First-principles data

pyrochlore bismuth tin oxide (210) surface; r²SCAN (remark: may be polar); γ_surf 1.24 J/m2
Cd4OS3 (230) surface (space group Pmn2_1); r²SCAN; γ_surf 0.48 J/m2
TiMo3 (space group Immm), (013) surface; r²SCAN; γ_surf 3.10 J/m2
HfCuGe2 (space group P4/nmm), (102) surface; r²SCAN; γ_surf 1.50 J/m2
Mo7Ti (111) surface (space group P4/mmm); r²SCAN; γ_surf 3.26 J/m2
Ni3Y2Si5 (101) surface (space group Ibam), nonmagnetic calculation; r²SCAN; γ_surf 1.48 J/m2
Ga6IrBa (112) surface (space group P4/mmm); r²SCAN; γ_surf 0.99 J/m2
Heusler FeCo2Si (331) surface; r²SCAN; γ_surf 2.60 J/m2
Hf3GeO8 (112) surface (space group I-42m); r²SCAN; γ_surf 1.52 J/m2
Ni9Mn2Nb (001) surface (space group P4/mmm); r²SCAN; γ_surf 2.34 J/m2
BaZnOS (space group Cmcm), (011) surface; r²SCAN; γ_surf 0.62 J/m2
MnFeGa (space group P63/mmc), (10-13) surface; r²SCAN; γ_surf 1.66 J/m2
Al2Ta3C (221) surface (space group P4_132); r²SCAN; γ_surf 2.55 J/m2
Ga2Cd2Sr (103) surface (space group I4/mmm); r²SCAN; γ_surf 0.83 J/m2
TiLaGe3 (0001) surface (space group P6_3/mmc); r²SCAN; γ_surf 1.30 J/m2
SrGeS3 (space group P21/c), (11-2) surface; r2SCAN+rVV10; γ_surf 0.48 J/m2
GaBe2CuS4 (110) surface (space group I-42m); r²SCAN; γ_surf 0.61 J/m2
W7Ti (101) surface (space group P4/mmm); r²SCAN; γ_surf 3.74 J/m2
pyroxene-type GaBiO3 (012) surface; r²SCAN; γ_surf 0.65 J/m2
Ti3N2 (01-12) surface (space group R-3c); r²SCAN; γ_surf 2.27 J/m2
Mn4FeCo3 (space group Immm), (101) surface; r²SCAN; γ_surf 2.32 J/m2
Cu2CaO2 (100) surface (space group I4_1/amd); r²SCAN (remark: may be polar); γ_surf 0.98 J/m2
Pd2V (015) surface (space group Immm); r²SCAN; γ_surf 1.90 J/m2
Ga3Zr2 (120) surface (space group Fdd2); r²SCAN; γ_surf 1.65 J/m2